cubic perovskite BaMoO3 [Pm-3m, #221], sodium on the barium site, 7.14% Na substitution by r2SCAN → average DOS within approximately ±0.4 eV of the Fermi level 0.394 states/eV per atom